Calculated properties

LiBaYO3 [Cmcm] by r2SCAN meta-GGA => effective mass of electrons 0.59 m_0
FeUI6 [C2/m] by r²SCAN+U+rVV10 => effective mass of electrons 26.00 m_0
FeLi₇O₅F [P1] by r²SCAN+U => effective mass of electrons 14.00 m_0
LiBH₃ [C2/m] by r2SCAN meta-GGA => effective mass of electrons 0.62 m_0
CuAg₂Br₂Cl [Cmc2₁] by r²SCAN+rVV10 => effective mass of electrons 0.33 m_0
SrTl₂CsCl₅ [Immm] by r²SCAN+rVV10 => effective mass of electrons 2.00 m_0
CaZnOS [Pnma] by r2SCAN meta-GGA => effective mass of electrons 0.32 m_0
ZrPb₃F₁₀ [Cmcm] by r2SCAN meta-GGA => effective mass of electrons 1.40 m_0
Cu₁₇Ca₇O₂₄ [Pm] by r2SCAN meta-GGA => effective mass of electrons 3.00 m_0
TlRb₃O₃ [P2₁/c] by r2SCAN meta-GGA => effective mass of electrons 0.50 m_0
AgBaP₃O₉ [P2₁2₁2₁] by r2SCAN meta-GGA => effective mass of electrons 0.56 m_0
SnIrV [F4̄3m] by r2SCAN meta-GGA => effective mass of electrons 0.51 m_0